Calculated properties

diamond-cubic Ge [Fd3̄m], defect pair of aluminum at a substitutional site and nitrogen at a substitutional site, at the measured lattice, charge -1, spin 1/2, about Cs symmetry, nucleus: Ge with 4 Ge at 2.45 Å, 6.22 Å from the atom with the most spin | PBEsol on HSE06 geometries (remark: this charge is never the stable one; the isotropic part lacks core polarization) | a_iso(⁷³Ge) -12.5 MHz | anisotropic ⁷³Ge hyperfine coupling constant b (A∥ = a + 2b) -0.75 MHz
interstitial Co in amorphous Si₄O₅N₂, most stable site in each amorphous cell, cell-averaged | PBEsol on r2SCAN geometries (remark: not checked against measurements; a learned potential made the glass; charge or spin leaves the guest in some cells) | charge-state transition level (0/1+) referenced to the VBM 1.92 eV | charge-state transition level (1−/0) referenced to the VBM 3.07 eV
Mo(C₆H₆)₂/HCOOH thermal ALD process for Mo on Mo(321), doses: 10 Pa for 2 s then 100 Pa for 10 s, with 5 s purges | a mean-field microkinetic model on r2SCAN+rVV10//rev-vdW-DF2 (worse than guessing on published processes) (remark: this model missed its lab check; every site acts as a step edge in the model; the precursor already loosens a ligand as it lands; the model has no sink for the precursor's carbon, so any that stays limits growth; saturation is unsure, as dense layers rebuild the surface; no growth of Mo, with solid MoC favoured; that may be false, as this functional puts deposition too far uphill; the cycles swing, perhaps falsely, and their mean is taken) | net growth per cycle of molybdenum at a deposition temperature of 200 °C 0.060 atoms/nm²
amorphous multicomponent oxide with In, Ga and Zn cations in a mole ratio of 2:1:1, O atom (bonded to 3 In and 1 Ga; 3.12 Å from the defect) at two interstitial H from a split H2 (charge 0; as one H on metal and a hydroxyl; the metals nearest to either H are In at 1.7 Å, Zn at 2.5 Å, Ga at 2.6 Å, In at 2.6 Å and Ga at 3.0 Å) | HSE06 on r2SCAN geometries (remark: such values missed their lab check; a learned potential made the glass; the structure isn't a minimum in HSE06) | ¹⁷O quadrupole coupling constant (C_Q) 3.18 MHz
O vacancy decorated with H and F near the interface of amorphous SiO₂ on amorphous InGaZnO₄, 6.4 Å deep in a-InGaZnO₄, measured from interface 1 | HSE06 (remark: one site in one model; a nearby site is lower; a lower state of another sort isn't counted; a lower structure may be missing; not checked against measurements) | passivation reaction energy (negative if exothermic) exchanging atoms with H₂ molecules and F₂ molecules, Fermi level at mid-gap of amorphous InGaZnO₄ -5.20 eV | reaction energy for defect + HF → passivated defect (negative if exothermic), Fermi level at midgap of amorphous InGaZnO₄ -2.29 eV
SrZrO₃ perovskite with 2 Nb on Zr sites and 1 strontium vacancy per 8 f.u., lowest-energy configuration found, zero stress, space group P1, pseudocubic axes with a ≤ b ≤ c | PBEsol (remark: not checked against measurements) | a 4.048 angstrom | cell parameter along the b axis 4.055 angstrom | c-axis length 4.069 angstrom | volume per f.u. 66.79 Å3 | average cation–anion–cation bond angle between linked octahedra 158.7 deg | maximum absolute deviation of the lattice angles α, β, γ from 90° 0.3 deg
amorphous oxide of In and Zn in the atomic ratio 2:1, O atom (bonded to 2 In and 2 Zn at 1.96 to 2.58 Å), quenched sample no. 8, free of defects | r2SCAN (remark: such values missed their lab check; a learned potential made the glass) | ¹⁷O quadrupole coupling constant (C_Q) 2.74 MHz | asymmetry parameter of the nuclear quadrupole interaction 0.72
gas-phase dissociation Ru(NH2)(hfac)(CO)2⁺ → Ru(NH2)(CO)2 + hfac⁺ (rearranged), hfac: hexafluoroacetylacetonato | ωB97M-V//ωB97X-D3(BJ) (remark: not checked against measurements) | dissociation energy at 0 K 5.65 eV
fluorinated bixbyite Y₂O₃(111) with 3.1 F/nm², reaction Y* + 3 F* + 2 CO(g) → Y vacancy + YF3(CO)2(g) at a top Y atom (originally bonded to 3 O and 3 F), periodic surface cell, 1.94 nm² in area | r2SCAN+rVV10 (remark: not checked against measurements) | overall reaction energy, normalised to the number of atoms removed 7.73 eV
Ir(111), with a quarter layer of O in fcc hollows (2×2), band of the bend of CH bonded to two C and Ru (mixed with the bend of OH bonded to two Ir; the 7th highest in wavenumber of 7 such; one mode per cell) at the reacting site after the step RuCp2 → C10H9Ru* + H* (RuCp2 dissociates at a C-H bond of a ring), 1.0 nm² cell | PBEsol (remark: such values missed their lab check in r2SCAN+rVV10; the product may have lower forms) | harmonic vibrational frequency 789 cm^-1
first transition state in the aqueous cleavage of the Si-C bond of Si(CH3)(OH)2-CH3 (a cluster model of a low-k organosilicate) by acid hydrolysis with H3O⁺, 3 further explicit waters, etchant at 1 mol/L, dissociative path; at this point: Si-C breaks and H transfer | ωB97M-V/SMD//B3LYP-D4 | Si(central)–C(leaving) Wiberg index 0.46 | IAO charge on the central Si atom 1.78 e | IAO partial charge of the leaving carbon atom -0.92 e
amorphous oxide of In and Zn in the atomic ratio 1:5, O atom (bonded to 4 Zn; 3.96 Å from the defect) at interstitial H (charge +1; as a hydroxyl; nearest metals Zn at 2.2 Å, Zn at 2.3 Å, Zn at 2.4 Å, Zn at 2.5 Å and Zn at 2.6 Å) | HSE06 on r2SCAN geometries (remark: such values missed their lab check; a learned potential made the glass) | ¹⁷O quadrupole coupling constant (C_Q) -1.42 MHz
V-doped Si₃Ge (P-4m2, 6.25% of Ge sites substituted, 7.5×10²⁰ cm⁻³), ordered alloy, neutral dopants in a periodic supercell, undoped r2SCAN lattice parameters, without SOC | HSE06 on r2SCAN geometries (remark: not checked against measurements) | total magnetization per dopant atom 1 Bohr magnetons | spin magnetic moment at the V site 1.49 Bohr magnetons | contribution of V's neighbours to the magnetic moment -0.20 Bohr magnetons
α-cristobalite SiO₂(101) with 4.9 ≡Si-OH per nm² (one OH per surface Si bearing it), etch step (*O)2(*S)SiF + HF(g) + NH3(g) → (*O)(*S)SiF2 + *OH + NH3(g) (HF breaking the Si-O back bond, with NH3 as the proton's relay; S in place of one of the site's O neighbours), periodic surface cell, 1.63 nm² in area | r2SCAN+rVV10 | zero-point vibrational energy correction to the overall reaction energy, separated reactants to separated products 0.09 eV
the reaction Ti(NH3)Cp2* → Ti(NH2)Cp2* + H* on N/Ti-terminated TiN(100) | harmonic transition-state theory on rev-vdW-DF2 (remark: this method missed its lab check on barriers; the barrier may be far too high, as the path may not begin at the reactant's lowest pose) | log10 kf(200 °C) in s⁻¹ 5.4 | log10 kf(300 °C) in s⁻¹ 6.7 | log10 kf(400 °C) in s⁻¹ 7.5 | log10(k_rev/s⁻¹) at 300 °C, per site at unit coverages -0.5
anatase TiO2 [I41/amd], Cu on Ti's site, net spin 5 μB at charge +2 and 4 μB at charge +1 | DD-r2SCAN (remark: the same atoms are lower as another defect; from an extrapolated curve; such values missed their lab check) | reorganisation energy λ for q = +2, starting at the q = +1 equilibrium geometry 1.08 eV | Huang–Rhys factor for lattice relaxation after the charge-state change +1 → +2, evaluated in charge state +2 26
amorphous In-Ga-Zn oxide (In:Ga:Zn = 1:1:2), H atom (neighbours Zn at 1.62 Å (which has 3 O), Zn at 1.66 Å (3 O), In at 2.37 Å (4 O); nearest O at 2.86 and 2.90 Å) at an O vacancy holding one H (charge -1; as H on metal; the missing O was bonded to 1 In, 1 Ga and 2 Zn; nearest metals In at 2.0 Å, Zn at 2.0 Å, Zn at 2.1 Å, Ga at 2.2 Å and Zn at 3.4 Å) | HSE06 on r2SCAN geometries (remark: such values missed their lab check, which had only other elements; a learned potential made the glass; metals trap two of the electrons, and in HSE06 such forms are almost never as stable as charge +1; the sign means little, as η is near 1) | NQCC C_Q for ²H 0.057 MHz | asymmetry parameter of the nuclear quadrupole interaction 0.96
amorphous oxide of In and Zn in the atomic ratio 1:1, O atom (neighbours Zn at 1.99 Å (which has 4 O), In at 2.13 Å (5 O), In at 2.14 Å (5 O), In at 2.15 Å (5 O); 2.81 Å from the defect) at an O vacancy (charge +2; the missing O was bonded to 3 In and 1 Zn; nearest metals In at 2.0 Å, Zn at 2.2 Å, In at 2.4 Å, In at 2.5 Å and In at 3.5 Å) | HSE06 ΔSCF on r2SCAN geometries (remark: not checked against measurements; a learned potential made the glass; without the cell's charged background, about 0.2 eV higher per unit of positive charge) | O 1s core-level binding energy shift relative to the O average in the defect-free film 0.93 eV
gaseous SiBr2I, name: dibromoiodosilyl radical | binary-encounter-Bethe (BEB) theory on G0W0 levels//ωB97X-D3(BJ) (remark: this method missed its lab check) | total electron ionization (EI) cross-section maximum 17.3 Å²
BN [F-43m], B on N's site, net spin 0 μB at charge +2 and 1 μB at charge +1 | HISS (remark: the spin is unsure) | configuration-coordinate difference ΔQ between the q = +2 and q = +1 equilibrium geometries 1.01 amu^½ Å | largest shift in atomic position between the relaxed +2 and +1 charge states 0.23 angstrom
4H-SiC, palladium incorporated on the silicon sublattice, polytype 4H, site Si_h, q = +2, N_def = 1E20 cm^-3, carrier scattering excluded, direction-averaged | r2SCAN + T-matrix and Boltzmann transport (remark: this method missed its lab check on dopants that give free carriers; the defect's scattering is probably a little low) | phonon thermal conductivity at 300 K with defect-induced force-constant changes but no mass difference 259 W/m-K
gallium interstitial close to the amorphous HfO₂/amorphous InGaZn₄O₇ interface, 5.0 Å into the amorphous HfO2 from interface 1, bonded to 6 O at charge +3 | TASK (remark: one site in one model; shallow levels aren't counted) | stable charge state across the a-InGaZn₄O₇ band gap 3 e
clean Ru(0001) surface, band of the rock of CH3 bonded to N (the lower in wavenumber of 2 such; one mode per cell) at the reacting site after the step NMe2* → MeN=CH2* + H* (earlier: NMe2 is adsorbed alone), computational cell 1.0 nm² in area | r2SCAN+rVV10 (remark: such values missed their lab check in r2SCAN+rVV10; the product may have lower forms) | harmonic vibrational frequency 1085 cm^-1 | ν̃_harm with H replaced by ²H 824 cm^-1
monoclinic (P21/c) HfO2 with Gd on 12.5% of the cation sites and F on 6.25% of the anion sites, stress-free, one quasi-random Hf28Gd4O60F4 cell | HSE06 | mean static dielectric constant at fixed strain 16.6 | smallest principal static relative permittivity, strain-clamped 14.5 | median principal value of the static relative permittivity tensor, constant strain 17.3 | largest principal static εr at constant strain 18.2